compound; space group; theory; largest atom-resolved magnetic moment [μB]; magnetisation μ_0M [T]; modulus of the electron spin polarization P(E_F) [%]; FM stabilisation energy against the most favourable competing order [meV per magnetic atom]
vanadium antimonide VSb; Cmcm, No. 63; PBEsol; 1.66; 0.00; 0.0; -92